Calculated properties

1. Al7P4As3 in Cm, neutral Al vacancy (site 1 of 7), 42-atom cell, from the pure elements: vdW-DF2 (remark: doubtful: it includes the strain energy of another functional's geometry) formation energy 4.42 eV
2. PdAu9Ag2 in P4/mmm, neutral Au vacancy (site 3 of 4), 24-atom cell, from the pure elements: DFT-PBEsol formation energy 0.76 eV
3. YGaI4 in C2/m, neutral Y_Ga, 36-atom cell, from the pure elements: N12 (remark: doubtful: it includes the strain energy of another functional's geometry) formation energy -0.75 eV
4. AlBN2 in R3m, neutral B_Al, 64-atom cell, from the pure elements: DFT (r2SCAN) formation energy 0.27 eV
5. CuInW2O8 in P2, neutral W_i, 24-atom cell, from the pure elements: MS1 (remark: doubtful: it includes the strain energy of another functional's geometry) formation energy 4.20 eV
6. K$_{3}$TiTa$_{2}$O$_{9}$ in P$\bar{3}$m1, neutral Ti on the K site (site 1 of 2), 30-atom cell, chemical potentials of the pure elements: DFT (r2SCAN) formation energy -4.10 eV
7. Ge3Sb2SeTe5 in Cm, neutral Ge_Te (site 1 of 5), 33-atom cell, from the pure elements: rVV10 formation energy 0.91 eV
8. HfZrCGe in P-6m2, neutral Zr_Hf, 32-atom cell, from the pure elements: r2SCAN+SOC (remark: doubtful: it includes the strain energy of another functional's geometry) formation energy -0.03 eV
9. Sc4Pt2AuAg in R-3m, neutral H_i, 32-atom cell, from the pure elements: DFT (LDA) (remark: doubtful: it includes the strain energy of another functional's geometry) formation energy -0.50 eV
10. Cu3In7 in Im-3m, neutral Cu-on-In antisite (4-fold site), 40-atom cell, Cu-rich: hybrid DFT (HSE06) (remark: doubtful: it includes the strain energy of another functional's geometry) formation energy 0.30 eV
11. Li3VF6 in C2/c, neutral V-on-Li antisite (site 5 of 5), 60-atom cell, from the pure elements: DFT-PBEsol formation energy 2.87 eV
12. SnCl2 in C2/m, neutral Sn_i, 27-atom cell, Cl-rich: r2SCAN+rVV10 formation energy 4.66 eV